Simulation summary

r2SCAN run on Sr2Mg3F10 (space group C2/m) finished: heat of formation = -4.0 eV/atom
r2SCAN run on Sc3ZrNi (space group C2/m) finished: heat of formation = -0.1 eV/atom
r²SCAN+U run on Li3FeAl2O6 (space group C2/m) finished: heat of formation = -2.7 eV/atom
r2SCAN run on Sc5In4Ga (space group P4/mmm) finished: heat of formation = -0.6 eV/atom
r2SCAN run on Pd3Sn2Te2 (space group P21/c) finished: heat of formation = -0.4 eV/atom
r2SCAN run on Ba3Bi2O9Ru (space group P-3c1) finished: heat of formation = -2.0 eV/atom
r²SCAN+rVV10 run on C2H8Cl6CuNZr (space group P21/c) finished: heat of formation = -0.9 eV/atom
r2SCAN run on AlCu2 (space group P-3m1) finished: heat of formation = -0.2 eV/atom; vs measured: AlCu2 (phase not stated): formation enthalpy = -16.5 kcal/mol, or -0.239 eV/atom (298 K)
r2SCAN run on Ag2Ba3Pt2Zn4 (space group P-3m1) finished: heat of formation = -0.4 eV/atom
r2SCAN run on Rh2Si2Th (space group I4/mmm) finished: heat of formation = -1.1 eV/atom
r²SCAN+rVV10 run on O8SV2 (space group Pnma) finished: heat of formation = -2.0 eV/atom
r²SCAN+rVV10 run on C17H8Fe2O5 (space group P-1) finished: heat of formation = -0.2 eV/atom
r²SCAN+U+rVV10 run on Cl6MoNaRb2 (space group Fm-3m) finished: heat of formation = -1.9 eV/atom
r2SCAN run on Ta2W3Mo2 (space group C2/m) finished: heat of formation = -0.1 eV/atom
r²SCAN+rVV10 run on Sb4Y3Zr (space group P2/c) finished: heat of formation = -1.2 eV/atom
r²SCAN+rVV10 run on Bi2Br9Rb3 (space group P21/c) finished: heat of formation = -1.4 eV/atom
r2SCAN run on Co2IrNi8 (space group C2/m) finished: heat of formation = 0.0 eV/atom
r2SCAN run on Al3NiZr2 (space group P63/mmc) finished: heat of formation = -0.6 eV/atom
r2SCAN run on AlB2Mg2Ru5 (space group P4/mbm) finished: heat of formation = -0.3 eV/atom
r2SCAN run on InNb2V (space group P4/mmm) finished: heat of formation = 0.0 eV/atom
r²SCAN+rVV10 run on CsKPtSe2 (space group Imm2) finished: heat of formation = -1.0 eV/atom
r2SCAN run on FeVZr (space group Amm2) finished: heat of formation = -0.1 eV/atom
r2SCAN run on Pd2Pt2Rh (space group R-3m) finished: heat of formation = 0.0 eV/atom
r2SCAN run on AgF6TeTl (space group P3) finished: heat of formation = -1.9 eV/atom
r²SCAN+U run on AlF6MnNa (space group P-31c) finished: heat of formation = -3.4 eV/atom
r2SCAN run on Hf3MnSn2Zr3 (space group P-62m) finished: heat of formation = -0.3 eV/atom
r2SCAN run on Ni2Sc3Y (space group Pmc21) finished: heat of formation = -0.3 eV/atom
r²SCAN+rVV10 run on IO6Sb4 (space group C2/m) finished: heat of formation = -1.3 eV/atom
r2SCAN run on AgIn3Ir2Y3 (space group P-62m) finished: heat of formation = -0.7 eV/atom
r2SCAN run on PtSc6Zn5 (space group Cmmm) finished: heat of formation = -0.6 eV/atom
r2SCAN run on Li3Pm2ErSe6 (space group C2/m) finished: heat of formation = -1.9 eV/atom
r2SCAN run on Ga4In9Mg11 (space group Cmmm) finished: heat of formation = -0.1 eV/atom